Simulation summary

Crystal & Case & Method & Remark & Result \\
\hline
thermal ALD of Ir on Ir(111) from IrCl(CO)3, then (CH3)3CNH2 & doses: 10 Pa for 2 s then 100 Pa for 10 s, with 5 s purges & a mean-field microkinetic model on rev-vdW-DF2 (worse than guessing on published processes) & this model missed its lab check; the model has no sink for the precursor's carbon, so any that stays limits growth; by-products leave only because the model's crowding weakens their binding; unlimited, CVD-like growth from an endless supply of gas, with solid C favoured & net Ir loading per cycle at T = 300 °C 6.4 atoms/nm²; net Ir loading per cycle at T = 400 °C 750 atoms/nm² \\
thermal ALD of IrSi on Si-terminated IrSi(011) (b < a < c setting) using CpIr(C2H4)2 followed by SiH$_{3}$CH$_{3}$ & doses: 10 Pa for 2 s then 100 Pa for 10 s, with 5 s purges & a mean-field microkinetic model on rev-vdW-DF2 (worse than guessing on published processes) & this model missed its lab check; growth from the precursor alone may be false; the model has no sink for the precursor's carbon, so any that stays limits growth; no growth of IrSi, with solid C favoured; that may be false, as this functional puts deposition too far uphill & net Ir loading per cycle at T = 100 °C 0.00 atoms/nm²; net Si loading per cycle at T = 100 °C 0.00 atoms/nm²; net Ir loading per cycle at T = 200 °C 0.00 atoms/nm²; net Si loading per cycle at T = 200 °C 0.00 atoms/nm² \\